First-principles data

At the r2SCAN, against HSE06's band edges level, interstitial Cu in WO3 (P21/c) shows a defect's deepest level, from the nearer band edge of 1.12 eV.
According to r2SCAN, against HSE06's band edges, a Si substitutional on vanadium (Si_V) in scheelite-type VYO4 (I41/a) has a defect's deepest level, from the nearer band edge of 1.29 eV and a dopant acceptor level above the valence-band top of 1.29 eV.
At the r2SCAN, against HSE06's band edges level, interstitial Al in BaSn3O4 (P-62c) shows a defect's deepest level, from the nearer band edge of 0.67 eV.
At the r2SCAN+rVV10, against HSE06's band edges level, interstitial H (H_i) in SnBr2 (Pnma) shows a defect's deepest level, from the nearer band edge of 1.54 eV, a defect's donor level, below the conduction-band bottom of 1.54 eV, a defect's acceptor level, above the valence-band top of 1.60 eV and a formation energy of interstitial H⁺ at the valence-band top of 0.19 eV.
At the r2SCAN, against HSE06's band edges level, Cr on Ge's site in Ba5Ge2N6 (C2/c) shows a defect's deepest level, from the nearer band edge of 0.83 eV.
At the r2SCAN, against HSE06's band edges level, interstitial Si (Si_i) in orthorhombic TiCaO3 (Pnma) shows a defect's deepest level, from the nearer band edge of 0.15 eV.
At the r2SCAN+rVV10, against HSE06's band edges level, a P substitutional on S (P_S) in β-GeS2 shows a defect's deepest level, from the nearer band edge of 1.41 eV, a defect's acceptor level, above the valence-band top of 2.06 eV, a defect's classical barrier to capture of 0.89 eV and a peak energy of the acceptor's emission of 1.08 eV.
According to r2SCAN, against HSE06's band edges, interstitial Bi (Bi_i) in NbBiO4 (P-1) has a defect's deepest level, from the nearer band edge of 1.16 eV.
According to r2SCAN+rVV10, against HSE06's band edges, interstitial H (H_i) in CO2 (Pa-3) has a defect's deepest level, from the nearer band edge of 3.87 eV, a defect's donor level, below the conduction-band bottom of 4.87 eV, a defect's acceptor level, above the valence-band top of 5.34 eV and a formation energy of interstitial H⁺ at the valence-band top of -1.22 eV.
At the r2SCAN+rVV10, against HSE06's band edges level, interstitial H (H_i) in As2Se2S (C2/m) shows a defect's deepest level, from the nearer band edge of 0.30 eV, a defect's donor level, below the conduction-band bottom of 0.30 eV, a defect's acceptor level, above the valence-band top of 0.81 eV and a formation energy of interstitial H⁺ at the valence-band top of 0.59 eV.
At the r2SCAN, against HSE06's band edges level, Ga on Sn's site in ZnSn2O5 (Cmcm) shows a defect's deepest level, from the nearer band edge of 0.94 eV and a dopant acceptor level above the valence-band top of 0.94 eV.
According to r2SCAN, against HSE06's band edges, interstitial Cu (Cu_i) in AlIn3O6 (R-3) has a defect's deepest level, from the nearer band edge of 1.57 eV.